V4ZnC2S [P-6m2] by DFT (r2SCAN) => CIELAB lightness L* 77, CIELAB a* 1, colour coordinate b* -5, chroma (C*ab) 5
CaW2Si2C [P4/mmm] by DFT (r2SCAN) => CIELAB lightness L* 78, CIELAB a* -4, colour coordinate b* 6, chroma (C*ab) 7
MnB2 [Immm] by DFT (r2SCAN) => CIELAB lightness L* 75, CIELAB a* -2, colour coordinate b* 2, chroma (C*ab) 3
Y2Zn2Al [Immm] by DFT (r2SCAN) => CIELAB lightness L* 80, CIELAB a* 1, colour coordinate b* 9, chroma (C*ab) 9
Ba3PdIn3Sn2 [P-62m] by DFT (r2SCAN) => CIELAB lightness L* 77, CIELAB a* 1, colour coordinate b* -1, chroma (C*ab) 1
Ta6RhIr [Pm-3] by DFT (r2SCAN) => CIELAB lightness L* 84, CIELAB a* 1, colour coordinate b* -3, chroma (C*ab) 3
LaRh2As [Cmcm] by DFT (r2SCAN) => CIELAB lightness L* 76, CIELAB a* -1, colour coordinate b* 1, chroma (C*ab) 1
Mg5Ga6 [P63/mcm] by DFT (r2SCAN) => CIELAB lightness L* 89, CIELAB a* -2, colour coordinate b* 0.00, chroma (C*ab) 2
V5P3 [P63/mcm] by DFT (r2SCAN) => CIELAB lightness L* 81, CIELAB a* -2, colour coordinate b* 0.00, chroma (C*ab) 2
La3Cu2In3 [C2/m] by DFT (r2SCAN) => CIELAB lightness L* 81, CIELAB a* -2, colour coordinate b* 8, chroma (C*ab) 8
Sc4CoCu2Zn [R-3m] by DFT (r2SCAN) => CIELAB lightness L* 71, CIELAB a* 0.00, colour coordinate b* 5, chroma (C*ab) 5
TiCo5 [Cmmm] by DFT (r2SCAN) => CIELAB lightness L* 81, CIELAB a* 0.00, colour coordinate b* -2, chroma (C*ab) 3
Mn6Ni16P7 [Fm-3m] by DFT (r2SCAN) => CIELAB lightness L* 78, CIELAB a* 1, colour coordinate b* 1, chroma (C*ab) 1
Pd2Cu5Ag2 [C2/m] by DFT (r2SCAN) => CIELAB lightness L* 82, CIELAB a* 1, colour coordinate b* 6, chroma (C*ab) 6
CaLaNi8C2 [P6/mmm] by DFT (r2SCAN) => CIELAB lightness L* 80, CIELAB a* -1, colour coordinate b* 3, chroma (C*ab) 3
NiRhPt2 [Cmmm] by DFT (r2SCAN) => CIELAB lightness L* 89, CIELAB a* 0.00, colour coordinate b* 3, chroma (C*ab) 3